DFT results

* amorphous In-Ga-Zn oxide (In:Ga:Zn = 1:3:6), O atom (bonded to 1 Ga and 3 Zn; 3.64 Å from the defect) at an O vacancy holding one H (charge +1; as H on metal; the missing O was bonded to 1 Ga and 3 Zn; nearest metals Ga at 1.8 Å, Zn at 2.0 Å, Zn at 2.3 Å, Zn at 2.8 Å and Ga at 3.4 Å): HSE06 on r2SCAN geometries (remark: such values missed their lab check; a learned potential made the glass; the sign means little, as η is near 1) nuclear quadrupole coupling constant C_Q of ¹⁷O -2.12 MHz